Within PBEsol ΔSCF on r²SCAN+rVV10 geometries, a surface Ir atom (bonded to 9 Ir, and to N of the adsorbate; 0.2 Å above the adsorbate-free surface's top heavy atom) beside intact adsorbed N2 on pristine iridium (111) substrate (adsorbed at a surface density of 0.98 × 10¹⁴ per cm²) is found to have a core-level Ir 4f7/2 binding energy (from the Fermi level, calibrated to one measured line) of 60.92 eV and a core-level Ir 4f7/2 binding-energy shift (relative to the substrate's own line) of 0.12 eV.